When an O vacancy holding one H (charge 0; as H on metal; the missing O was bonded to 2 Ga and 2 Zn; nearest metals Zn at 2.0 Å, Zn at 2.1 Å, Ga at 2.1 Å, Ga at 2.3 Å and Zn at 3.1 Å) in amorphous In-Ga-Zn oxide (In:Ga:Zn = 1:3:6) is calculated with HSE06 hybrid DFT (remark: not checked against measurements; a learned potential made the glass), the energy relative to the mean of the two neighbouring charge states (positive if this form is never stable) is 1.32 eV.

We ran HSE06 hybrid DFT on an O vacancy holding one H (charge 0; as H on metal; the missing O was bonded to 3 Ga; nearest metals Ga at 1.6 Å, Ga at 1.9 Å, Ga at 2.3 Å, In at 3.3 Å and In at 3.7 Å) in a-InGaO (In:Ga = 1:2) (remark: not checked against measurements; a learned potential made the glass; it may ionize in a larger cell) and found that its energy relative to the mean of the two neighbouring charge states (positive if this form is never stable) is 1.54 eV.

We ran HSE06 hybrid DFT on an O vacancy holding one H (charge 0; as H on metal; the missing O was bonded to 2 In and 1 Zn; nearest metals In at 1.9 Å, In at 2.1 Å, Zn at 2.1 Å, Ga at 3.3 Å and Zn at 3.4 Å) in amorphous InGaZnO4 (cooled at 3 K/ps) (remark: not checked against measurements; a learned potential made the glass; it may ionize in a larger cell) and found that its energy relative to the mean of the two neighbouring charge states (positive if this form is never stable) is 0.51 eV.